compound, symmetry, system, theory, result
Cu3W4YO12, "Im-3, no. 204", -, HSE06, theoretical band-gap energy 0.0 eV
NiTiB, "P-3m1, no. 164", -, GAM, V/N 11 Å³ per atom
InAu4Ba2Si3, "P-4m2, no. 115", -, AM05, V/N 22 Å³ per atom
ordered SnW0.5Mo0.5S4, "P3m1, no. 156", -1.5% uniaxial strain along [1-100], LDA, theoretical band-gap energy 0.0 eV